Simulation summary

According to DFT (LDA), the (010) Pb<sub>5</sub>SSe<sub>3</sub>Te surface [Cm] (8.7 Å thin film) (remark: doubtful: it includes the strain energy of another functional's geometry) has an E<sub>surf</sub> of 0.4 J/m^2.
At the vdW-DF-cx level, Ti-site Zr in TiSn<sub>2</sub>S<sub>2</sub>Se<sub>4</sub> [P-3m1] (1 in every 4 substituted) shows a calculated energy of the lowest unoccupied state relative to the highest occupied state of 0.026 eV.
According to optB88-vdW, Hf substituting for Ca (next to 3 Ba, 1 Ca and 4 Sr) in Ba2Sr2Ca3 [R-3m] (1 in 12) has a substitutional energy of 2.2 eV.
At the DFT-PBEsol level, neutral Cu at an interstitial site in TiSn<sub>3</sub>S<sub>4</sub>Se<sub>4</sub> [C2] (pure-element reservoirs, 24-atom supercell) shows an energy of formation of -0.7 eV.
At the SevenNet-0 (machine-learned potential) level, N-site P (next to 2 Hf, 3 Sc and 1 Zr) in Sc<sub>4</sub>Hf<sub>3</sub>ZrN<sub>8</sub> [R-3m] (1 in every 16 substituted) shows a substitutional energy of 3.1 eV.
According to r2SCAN+rVV10, the (010) Co<sub>2</sub>P<sub>2</sub>O<sub>7</sub> surface [P2<sub>1</sub>/c] (4.8 Å thin film) (remark: not the ground state) has a maximum site-projected spin moment of 2.609 μB.
At the DFT-HSE06 level, the (010) NaNiO<sub>2</sub> surface [P2<sub>1</sub>/c] (6.0 Å thin film) shows a magnetization M of 0.2 μB per atom.
According to B1WC, neutral Ge on the Sn site in SnGe<sub>5</sub>Si<sub>2</sub> [Pm] (simulation box of 32 atoms) has a calculated energy of the lowest unoccupied state relative to the highest occupied state of 0.171 eV.
At the DFT-r2SCAN level, Ni-site Cu (4-fold site) in Sr<sub>2</sub>PtNi<sub>3</sub>Ge<sub>4</sub> [C222] (1 in every 9 substituted) shows a unit-cell edge length a of 5.947 Å, a b lattice parameter of 5.994 Å, a c of 10.00 Å, a ⟨d<sub>NN</sub>⟩ (dopant site, 4-fold coordination) of 2.554 Å and a volume change per atom of 0.465 %.
At the r2SCAN+SOC level, the (010) Ir<sub>3</sub>B<sub>2</sub> surface [Fdd2] (6.0 Å thin film) shows a vacuum work function of 5.2 eV.
At the r2SCAN+SOC level, Sn-site As in Nb<sub>6</sub>FeSn<sub>2</sub> [P31m] (1 in every 6 substituted) shows a N(E) within ~0.4 eV of E<sub>F</sub> of 0.661 states/eV per atom.
According to DFT-PBEsol, a neutral vacant Ti site (site 1 of 2) in Ti<sub>3</sub>Al [I4/mmm] (simulation box of 36 atoms) has a N(E) within ~0.4 eV of E<sub>F</sub> of 1.113 states/eV per atom.
At the DFT-PBEsol level, a neutral vacant Rh site in Rh<sub>3</sub>Sn<sub>7</sub> [Im-3m] (Sn-rich environment, 40 atoms per supercell) shows an energy of formation of 0.9 eV.
According to DFT-PBEsol, CaRhFeP<sub>2</sub> [F222] has a N(E) within ~0.4 eV of E<sub>F</sub> of 0.541 states/eV per atom.
According to SOGGA, Zr substituting for Ti in MoSi2-type Ti2Pd [I4/mmm] (1 in 18) has a N(E) within ~0.4 eV of E<sub>F</sub> of 0.788 states/eV per atom.
According to DFT-HSE06, the (010) Ga<sub>2</sub>Al<sub>2</sub>PSb<sub>3</sub> surface [Cm] (10.5 Å thin film) has a calculated minimum direct energy gap of 1.487 eV.
At the SCAN+rVV10 level, the (100) RbAg<sub>3</sub>Se<sub>2</sub> surface [C2/m] (15.0 Å thin film) shows an E<sub>vac</sub> − E<sub>VBM</sub> of 4.1 eV.
At the EAM (force field) level, TaMo<sub>8</sub> [I4/mmm] shows a V/N of 16 Å^3/atom.
At the DFT-r2SCAN level, the (010) BaPbHgO<sub>2</sub>Br<sub>2</sub> surface [Cm] (6.2 Å thin film) shows an electron affinity χ of 2.4 eV.
At the PET-OMat-S (machine-learned potential) level, Co<sub>3</sub>Ag<sub>2</sub>PdSb<sub>6</sub> [R-3] shows a V/N of 20 Å^3/atom.
According to MACE-MPA-0 (machine-learned potential), MoNi9Al2 [P4/mmm] has an incompressibility of 197 GPa.
According to r2SCAN+D4+SOC, Ga-site Si (site 3 of 6) in Ga<sub>6</sub>AlP<sub>6</sub>As [R3m] (1 in every 18 substituted) (remark: doubtful: it includes the strain energy of another functional's geometry) has a substitutional energy of 1.8 eV.
At the DFT-PBEsol level, WPt<sub>3</sub>Ag<sub>2</sub> [P4/mmm] shows a V/N of 16 Å^3/atom.
At the DFT-r2SCAN level, vanadium-site Hf (next to 4 Ti and 4 V) in TiV<sub>2</sub>Ir [F-43m] (1 in every 16 substituted) shows a N(E) within ~0.4 eV of E<sub>F</sub> of 0.845 states/eV per atom.
At the DFT-r2SCAN level, the (11-20) surface of WN2 [P6422] (6.8 Å film) shows an E<sub>surf</sub> of 2.7 J/m^2.
At the DFT-r2SCAN level, Se-site Bi (site 1 of 4) in a sheet of HfZrS<sub>2</sub>Se<sub>2</sub> (1 in every 12 substituted) shows a vacuum work function of 5.5 eV.
At the optPBE-vdW level, the (001) SrH<sub>4</sub>N<sub>2</sub> surface [I4<sub>1</sub>/amd] (8.2 Å thin film) shows an E<sub>vac</sub> − E<sub>VBM</sub> of 4.0 eV.
At the DFT-r2SCAN level, a neutral Si vacancy (site 1 of 4) in Sr5Ca3Si4 [Pm] (24-atom cell, from the pure elements) shows an energy of formation of 2.9 eV.
At the DFT-PBEsol level, Pd-site Ni in PdAuAgIn [I-4m2] (1 in every 8 substituted) shows a N(E) within ~0.4 eV of E<sub>F</sub> of 0.371 states/eV per atom.
According to DFT-PBEsol, the (10-10) Zn<sub>6</sub>S<sub>5</sub>Se surface [P31m] (5.7 Å thin film) has an E<sub>surf</sub> of 0.5 J/m^2.
At the DFT-r2SCAN level, Se-site S (6-fold site) in Y<sub>4</sub>Se<sub>3</sub>O<sub>2</sub> [C2/m] (1 in every 9 substituted) shows a N(E) within ~0.4 eV of E<sub>F</sub> of 0.306 states/eV per atom.
According to DFT-HSE06, Hf<sub>4</sub>Ni<sub>3</sub>P<sub>8</sub> [P-4m2] has a N(E) within ~0.4 eV of E<sub>F</sub> of 0.241 states/eV per atom, a G<sub>VRH</sub> of 83.82 GPa, a Hill-averaged Young's modulus of 215.3 GPa, a second-order elastic constant C<sub>11</sub> of 267.3 GPa, a second-order elastic constant C<sub>12</sub> of 101.1 GPa and a second-order elastic constant C<sub>13</sub> of 131.1 GPa.